Calculated properties

We ran GGA-PBE on a neutral missing Ti atom (VTi) in HfTiW4 (F-43m, #216) (24-atom simulation cell, with respect to the elemental phases) and found that its defect formation energy is 5.7 eV.

We ran SevenNet-l3i5 (machine-learned potential) on a neutral missing S atom (VS) in LiGaSSe (P3m1, #156) (36-atom simulation cell, with respect to the elemental phases) and found that its defect formation energy is 1.4 eV.

We ran MACE-MPA-0 (machine-learned potential) on a neutral Sb interstitial in BiSb3SeTe5 (Cm) (30-atom cell, from the pure elements) (remark: doubtful: it includes the strain energy of another functional's geometry) and found that its defect formation energy is 1.9 eV.

We ran PET-MAD-S 1.6 (machine-learned potential) on neutral F in an interstitial position (F_i) in CuPt-ordered GaAlAs2 (R3m, #160) (28-atom simulation cell, with respect to the elemental phases) and found that its defect formation energy is -2.7 eV.

We ran PET-MAD-S 1.6 (machine-learned potential) on a neutral missing N atom (VN) in Zr2CN (P4/nmm, #129) (32-atom simulation cell, with respect to the elemental phases) and found that its defect formation energy is 3.5 eV.

When a neutral missing C atom (VC) (next to 4 Si) in GeSi3C3Sn (P3m1, #156) (32-atom simulation cell, with respect to the elemental phases) is calculated with GGA-PBE (remark: doubtful), the defect formation energy is -0.9 eV.

When a neutral missing Ti atom (VTi) in titanium orthosilicate (F-43m, #216) (24-atom simulation cell, with respect to the elemental phases) is calculated with SevenNet-l3i5 (machine-learned potential), the defect formation energy is 16.6 eV.

When a neutral H interstitial in VTiCN (R3m) (28-atom cell, from the pure elements) is calculated with SevenNet-l3i5 (machine-learned potential), the defect formation energy is 1.3 eV.